| Compound | Case | Functional | In-N distance (bond to the leaving group) [Å] |
|---|---|---|---|
| solute In(NH2)2(NH3)-NHIn(NH2)2(NH3) in liquid H2O | prior to attack on the bond marked by the dash | B3LYP-D4/C-PCM | 2.239 |